Simulation summary

NiCu4Si2S7 in C2, at 1.5 GPa by DFT (r2SCAN) -> net magnetization 0.14 Bohr magnetons per atom
FePb2AsO6 in Fm-3m by hybrid DFT (HSE06) (remark: not the ground state) -> net magnetization 0.50 Bohr magnetons per atom